DFT results

Q: What does dielectric-dependent range-separated hybrid r2SCAN give for Sn-for-Se substitution in a freestanding 1T-phase SnSe₂ monolayer (remark: such values missed their lab check)?
A: The charge-state transition level (0/+) referenced to the VBM is 1.25 eV, the charge-state transition level (0/+) under the CBM is 1.12 eV, the absolute (+1/0) transition level (vacuum level = 0) is -5.80 eV, the charge-state transition level (−/0) referenced to the VBM is 2.17 eV, the charge-state transition level (−/0) under the CBM is 0.19 eV and the absolute (0/-1) transition level (vacuum level = 0) is -4.88 eV.

Task: estimate the r2SCAN+rVV10 with spin–orbit coupling result for S_Se point defect in unsupported puckered 2D SnSe (remark: such values missed their lab check).
Answer: charge-state transition level (2−/0) referenced to the VBM 1.65 eV, charge-state transition level (2−/0) under the CBM -0.35 eV and absolute (0/-2) transition level (vacuum level = 0) -3.00 eV

Q: What does G0W0 from r2SCAN + r2SCAN relaxation energies give for a nitrogen interstitial defect (Nᵢ) in ordered Ge₀.₂₅Si₀.₇₅ (P-4m2, #115) (chemically ordered alloy) (remark: a lower state may be missing; not converged with the cell's size; not checked against measurements)?
A: The charge-state transition level (0/+) referenced to the VBM is 0.21 eV and the charge-state transition level (−/0) referenced to the VBM is 0.77 eV.

Task: estimate the DD-RSH-CAM result for interstitial O in InAl7N8 (Cm) (an ordered alloy) (remark: a lower state may be missing; a charge may not be stable; this method missed its lab check).
Answer: charge-state transition level (+/2+) referenced to the VBM 0.19 eV and charge-state transition level (+/2+) under the CBM 5.03 eV

Task: estimate the DD-r2SCAN result for the lithium–hydrogen complex (Li_Al–Hᵢ) in AlN (aluminium nitride) (ground-state configuration in each charge state) (remark: not checked against measurements).
Answer: charge-state transition level (−/0) referenced to the VBM 1.61 eV, pressure coefficient of the (0/-1) transition level relative to the valence band maximum -4 meV/GPa and ∂(E_CBM − ε(0/-1))/∂P 47 meV/GPa

Task: estimate the DFT-r2SCAN result for a platinum atom occupying a magnesium lattice site (Pt_Mg) in MgO (magnesia) (ground-state configuration in each charge state) (remark: not checked against measurements).
Answer: charge-state transition level (0/+) referenced to the VBM 2.56 eV, pressure coefficient of the (+1/0) transition level relative to the valence band maximum 14 meV/GPa and ∂(E_CBM − ε(+1/0))/∂P 48 meV/GPa

Task: estimate the DD-r2SCAN result for the phosphorus–hydrogen complex (P_Si–Hᵢ) in hafnon (hafnium orthosilicate) (ground-state configuration in each charge state) (remark: not checked against measurements).
Answer: charge-state transition level (2−/0) referenced to the VBM 6.96 eV, pressure coefficient of the (0/-2) transition level relative to the valence band maximum 22 meV/GPa and ∂(E_CBM − ε(0/-2))/∂P 3 meV/GPa

Task: estimate the r2SCAN+rVV10 on r2SCAN geometries result for interstitial Al in amorphous Y₂Si₂O₇ (averaged over the lowest-energy site in each cell) (remark: not checked against measurements; a learned potential made the glass; a charge between them is left out, as it didn't stay on the guest).
Answer: charge-state transition level (+/3+) referenced to the VBM 3.51 eV

Q: What does DFT-HSE06 give for a vacancy of O next to a vacancy of O in α-Al2O3 (R-3c) (in its lowest form at each charge) (remark: not checked against measurements)?
A: The charge-state transition level (0/+) referenced to the VBM is 4.31 eV, the pressure coefficient of the (+1/0) transition level relative to the valence band maximum is -13 meV/GPa and the ∂(E_CBM − ε(+1/0))/∂P is 64 meV/GPa.

Task: estimate the DFT-HSE06 result for Ge on Sn's site in free-standing monolayer SnO (remark: the defect holds the carrier little better than the perfect sheet does; such values missed their lab check).
Answer: charge-state transition level (−/0) referenced to the VBM 3.70 eV, charge-state transition level (−/0) under the CBM 0.29 eV and absolute (0/-1) transition level (vacuum level = 0) -2.40 eV

Q: What does r2SCAN+rVV10 on r2SCAN geometries give for an additional aluminum atom in an a-C:H matrix with 36 atomic percent hydrogen (averaged over the lowest-energy site in each cell) (remark: not checked against measurements; the glass is a bond-switching model; an electronic state is unsure; charge or spin leaves the guest in some cells)?
A: The charge-state transition level (0/+) referenced to the VBM is 0.52 eV.

Task: estimate the DD-RSH-CAM result for a boron atom occupying an aluminum lattice site (B_Al) in magnesium aluminum oxide spinel (Fd-3m, #227) (remark: the host's gap may be too wide).
Answer: charge-state transition level (0/+) referenced to the VBM 2.77 eV, charge-state transition level (0/+) under the CBM 6.47 eV, charge-state transition level (2−/0) referenced to the VBM 8.35 eV and charge-state transition level (2−/0) under the CBM 0.88 eV

Task: estimate the DFT-HSE06 result for the titanium–hydrogen complex (Ti_Hf–Hᵢ) in monoclinic hafnium dioxide (P2₁/c, #14) (ground-state configuration in each charge state) (remark: the pair may not be bound; not checked against measurements).
Answer: charge-state transition level (2−/0) referenced to the VBM 4.39 eV, pressure coefficient of the (0/-2) transition level relative to the valence band maximum 12 meV/GPa and ∂(E_CBM − ε(0/-2))/∂P -12 meV/GPa

Task: estimate the r2SCAN+rVV10 with spin–orbit coupling result for Sb adsorbed on free-standing single-layer 2H-WSe₂ (remark: such values missed their lab check).
Answer: charge-state transition level (0/+) referenced to the VBM -0.18 eV, charge-state transition level (0/+) under the CBM 1.59 eV, absolute (+1/0) transition level (vacuum level = 0) -5.27 eV, charge-state transition level (−/0) referenced to the VBM 1.58 eV, charge-state transition level (−/0) under the CBM -0.17 eV and absolute (0/-1) transition level (vacuum level = 0) -3.50 eV

Task: estimate the HSE06 + a hydrogenic model with r2SCAN's band mass result for a copper interstitial defect (Cuᵢ) in 4H-carborundum (P6₃mc, #186) (remark: a lower state may be missing; less sure for a partly filled d or f shell; the host's gap may be too narrow; this method missed its lab check).
Answer: charge-state transition level (0/+) referenced to the VBM 3.09 eV and charge-state transition level (0/+) under the CBM 0.05 eV

Q: What does r2SCAN with HSE06 band edges + a hydrogenic model with r2SCAN's band mass give for a zinc interstitial defect (Znᵢ) in InN (indium(III) nitride) (remark: an unsure finite-size correction; a lower state may be missing; this method missed its lab check)?
A: The charge-state transition level (+/2+) referenced to the VBM is 0.66 eV, the charge-state transition level (+/2+) under the CBM is 0.02 eV, the charge-state transition level (0/+) referenced to the VBM is 0.67 eV and the charge-state transition level (0/+) under the CBM is 0.01 eV.